DFT results

Q: What does r²SCAN give for Co2Ni2Pt (space group C2/m)?
A: The Co spin moment magnitude (with SOC) is 2.06 μB, the Ni spin moment magnitude (with SOC) is 0.81 μB, the Pt spin moment magnitude (with SOC) is 0.37 μB and the total m$_s$ (with SOC) is 5.72 μB per formula unit.

Task: estimate the r²SCAN result for KBeAmF$_6$ (space group P2$_1$/m).
Answer: Am spin moment magnitude (with SOC) 5.29 μB

Task: estimate the r²SCAN result for Ta2Cr4Zn3C3 (space group C2/c).
Answer: Cr spin moment magnitude (with SOC) 1.34 μB

Task: estimate the r2SCAN+rVV10 result for GdYZr2Sb2 (space group I4mm).
Answer: Gd spin moment magnitude (with SOC) 7.27 μB and Y spin moment magnitude (with SOC) 0.15 μB